Computed values

RhPdSe3 in #148 by DFT (r2SCAN) => reflectance at 450 nm 53 %, reflectance at 550 nm 51 %, reflectance at 633 nm 54 %, reflectance at 650 nm 54 %
Zn4Sc3Ge2 in #189 by DFT (r2SCAN) => C11 174 GPa, C12 46.4 GPa, C13 66.8 GPa, C33 172 GPa, C44 90.6 GPa
K10O3Br4 in #139 by r2SCAN+rVV10 => atomic volume 29 Å3/atom
GaCl3 in C2/m by r2SCAN+rVV10 => effective mass of electrons along the crystallographic b axis 0.60 mₑ, [10−1]-direction electron mass 0.66 mₑ, effective mass of electrons at an angle of 21° to the normal of the ab plane 0.70 mₑ
MnAu3Zn5 in P63/mcm by DFT (r2SCAN) => ΔHf -0.2 eV per atom
Hf2YP3 in #71 by DFT (r2SCAN) => mean atoms-in-molecules (AIM) basin volume for Y 14.0 Å3, mean atoms-in-molecules (AIM) basin volume for Hf 13.7 Å3, mean atoms-in-molecules (AIM) basin volume for P 24.7 Å3
KSbBrF3 in #2 by r2SCAN shifted to the HSE06 gap => photon energy hν at the 1 per micron onset of direct absorption 4.87 eV, calculated absorption onset energy minus bandgap 0.17 eV, photon energy hν at the 10 per micron onset of direct absorption 4.99 eV, direct contribution to the absorption coefficient at 589 nm 0.00 per μm, ideal solar cell efficiency for a 0.5 μm thick absorber with direct absorption only 0.0 %
Au2LaGe2 in #129 by DFT (r2SCAN) => atomic volume 21 Å3/atom